With r²SCAN with a full core hole, we obtain for an O atom (neighbours Ga at 1.84 Å (which has 4 O), Zn at 2.04 Å (4 O), Zn at 2.06 Å (4 O), In at 2.20 Å (6 O); 3.68 Å from the defect) at an O vacancy (charge +2; the missing O was bonded to 2 In, 1 Ga and 1 Zn; nearest metals In at 2.0 Å, Zn at 2.2 Å, Ga at 2.3 Å, In at 2.7 Å and Zn at 3.3 Å) in amorphous In-Ga-Zn oxide (In:Ga:Zn = 1:3:6) (1 eV broadening, energy scale calibrated to ZnO's measured peak) (remark: not checked against measurements; a learned potential made the glass; includes a lasting rearrangement of the glass) a peak cross-section of the O K-edge absorption (1st of 3 peaks) of 1.23 Mb, a peak cross-section of the O K-edge absorption (2nd of 3 peaks) of 1.00 Mb and a peak cross-section of the O K-edge absorption (3rd of 3 peaks) of 0.54 Mb.
Calculations on the asymmetrical tilt grain boundary Σ3 (110)/(114), rotation axis [11̄0], in fcc Ir with PBEsol + Landauer transport (remark: the same calculation in r2SCAN missed its lab check) yield a specific resistance of 0.374 fΩ m², a mean electron reflection probability (incident from the (110) grain) of 42.9 %, a mean electron reflection probability (incident from the (114) grain) of 43.8 % and a Landauer conductance per area of 1.160 ×10¹⁵ S/m².
With r²SCAN+rVV10 on rescaled rev-vdW-DF2 geometries, we obtain for Ti in place of one Rh atom 3.3 Å below the Si-terminated MnP-type RhSi(011) surface (axes b < a < c) (remark: the same calculation in rev-vdW-DF2 missed its lab check on pure metals) a substitution energy (Ti taken from solid Ti, Rh returned to solid Rh) of 0.88 eV.
Calculations on the gas-phase dissociation W(CO)5(NH3) → W(CO)4(NH3) + CO with PBE0-D3(BJ)//ωB97X-D3(BJ) (remark: not checked against measurements) yield a bond dissociation energy at 0 K of 1.91 eV.
Calculations on an O atom (bonded to 2 H, and to Ru of the surface) of intact adsorbed H2O on bare RuAl(110) (coverage 1.00 per nm²) with RPBE ΔSCF on r²SCAN+rVV10 geometries (remark: its lab check passed, but had no case like this) yield a core-level O 1s binding energy (from the Fermi level, calibrated to one measured line) of 533.46 eV.
Calculations on SiFCH₃(ads) on CoSi₂(111) with Si termination with rev-vdW-DF2 (remark: this method missed its lab check) yield a formation energy (against CH4(g), SiH4(g), HF(g) and H2(g)) of -1.79 eV.
Calculations on the 10 non-hydroxyl O atoms (those within 4 Å of the defect) at interstitial H (charge -1; as a hydroxyl; nearest metals Zn at 2.2 Å, In at 2.6 Å, Ga at 2.6 Å, In at 2.7 Å and In at 2.8 Å) in amorphous phase of InGaZnO₄ (3 K/ps quench) with DFT-r2SCAN (remark: not checked against measurements; a learned potential made the glass; metals trap two of the electrons, and in HSE06 such forms are almost never as stable as charge +1; includes a lasting rearrangement of the glass; without the cell's charged background, about 0.2 eV higher per unit of positive charge) yield a mean initial-state O 1s binding-energy shift (relative to the same atoms without the defect) of 0.02 eV.
Calculations on NO/(2×2)-O/Ru(0001) with a quarter monolayer of hcp-site O (non-dissociative adsorption, θ = 0.99 nm⁻²) with RPBE yield a shortest bond from adsorbate N to surface Ru of 1.76 Å.
Calculations on intact adsorbed MoF6 on Mo(110) with half a monolayer of O adsorbed at three-fold hollows in a (2×1) pattern (θ = 0.89 nm⁻²) with r²SCAN on r²SCAN+rVV10 geometries (remark: partly dissociated, with a bond stretched by over 18%; at best metastable, as a reacted form is lower; a bond of the surface opens) yield a work function with the adsorbate of 6.07 eV.
Calculations on the reaction W(C2H4)F5* → WF5* + C2H4* on W(110) with rev-vdW-DF2 (remark: this method missed its lab check; a bond is so stretched that an adsorbate may be little more than its pieces; the saddle is mainly another motion than the bond's breaking) yield an activation barrier from the adsorbed reactant of 0.16 eV.
Calculations on an inhibitor layer of butanethiol (bound by BuSH + OH* → C4H9S* + H2O) on (0001) facet of hexagonal La₂O₃ bearing 10.0 hydroxyl (OH) groups per square nanometer (1.20 nm² periodic slab model) with rev-vdW-DF2//r²SCAN+rVV10 (remark: r2SCAN+rVV10 missed its lab check on layers' densities and losses; the slab has a lower form) yield a reaction energy per added molecule (from 5 to 5.8 per nm²) of 0.17 eV and a reaction energy per added molecule (from 5.8 to 6.7 per nm²) of 1.28 eV.
Calculations on the band of the symmetric C-H stretch of CH3 bonded to N (4 modes per cell) at the reacting site after the step O-H* + HfCp(NMe2)3 → O-Hf(C5H5)(NMe2)2* + HNMe2 on OH-terminated α-cristobalite SiO₂(101) with 4.9 single Si-OH groups per nm² (slab model with a cell area of 1.6 nm²) with rev-vdW-DF2 (remark: such values missed their lab check in r2SCAN+rVV10; the product may have lower forms) yield a harmonic wavenumber (intensity-weighted mean) of 2871 cm-1.
Calculations on the TiCl₄* → TiCl₃* + Cl* step on the Al-terminated γ-TiAl(110) slab with RPBE//rev-vdW-DF2 (remark: this method puts whole depositions too far uphill; may include the slab's own magnetism) yield a reaction energy (each species adsorbed separately) of 0.31 eV.
With r²SCAN-D4//ωB97X-D3(BJ), we obtain for the reaction Sb(NH₂)₃(g) → Sb(NH₂)₂(g) + NH₂(g) (remark: not checked against measurements) a bond dissociation energy at 0 K of 2.74 eV.
Calculations on a bilayer of WSSe (S-W-Se from the bottom) on MoSSe (Se-Mo-S from the bottom) midway between AbA BcB and AbA CaC stacking (sites lettered from the bottom, anions in capitals, strained to a common lattice) with r²SCAN+rVV10 (remark: not checked against measurements) yield an energy relative to AbA BcB stacking of 14.95 meV per unit cell, an interlayer spacing between the facing atomic planes of 3.184 Å and an electrostatic potential step (vacuum above minus below) of 8.0 mV.
Calculations on atomic N adlayer on Si-terminated tetragonal WSi₂(112) (periodic surface cell of 1.24 square nanometres) with r²SCAN+rVV10//rev-vdW-DF2 (remark: not checked against measurements; the surface itself rearranges) yield a mean formation energy per adsorbate (4.8 per nm², against N2(g)) of -1.04 eV, a mean formation energy per adsorbate (7.2 per nm², against N2(g)) of -0.98 eV and a mean formation energy per adsorbate (9.6 per nm², against N2(g)) of -0.91 eV.